DFT results

compound  symmetry  case  theory  remark  surface energy [J/m^2]  experiment
HfZrSi2  P21/m  (010) surface, 3.8 Å film  DFT-PBE  -  1.89  -
tetragonal CaLaAlO$_4$  I4mm, tetragonal  (100) surface plane, 5.6 Å thick film  DFT (r2SCAN)  -  1.57  -
NdRh2Si2  I4/mmm  (100) surface, 8.1 Å film  optB88-vdW  doubtful: it includes the strain energy of another functional's geometry  1.97  -
orthorhombic ordered Ge$_{0.5}$Si$_{0.5}$O$_2$  C222$_1$, orthorhombic  (110) surface plane, 5.0 Å thick film  MACE-MPA-0 (machine-learned potential)  -  0.55  -
chalcopyrite MgSiN$_2$  -  (110) surface plane, 9.8 Å thick film  PW91  doubtful: it includes the strain energy of another functional's geometry  2.02  -
orthorhombic ordered Mg$_{0.2}$Cd$_{0.2}$Zn$_{0.6}$Se  Imm2, orthorhombic  (100) surface plane, 4.1 Å thick film  BLYP  doubtful: it includes the strain energy of another functional's geometry  0.23  -
cubic MgO  Fm-3m, cubic  (001) surface plane, 10.4 Å thick film  rigid-ion Morse (force field)  -  1.11  surface energy 1.2 J/m² (rock-salt, (001) face)
α-W  -  (110) surface plane, 11.2 Å thick film  WC  doubtful: it includes the strain energy of another functional's geometry  3.54  W (bcc, Im-3m): mean surface energy 2.8 J/m²
rocksalt NiH  -  (001) surface plane, 5.6 Å thick film  BLYP  -  0.98  -
orthorhombic TiNiGe$_2$  Pmn2$_1$, orthorhombic  (010) surface plane, 11.8 Å thick film  DFT (r2SCAN)  -  1.16  -
cubic CoFe  Pm-3m, cubic  (110) surface plane, 15.6 Å thick film  MEAM (force field)  -  2.48  -
orthorhombic BaFe$_2$Se$_3$  Pnma, orthorhombic  (001) surface plane, 8.9 Å thick film  DFT-PBEsol  not the ground state  0.55  -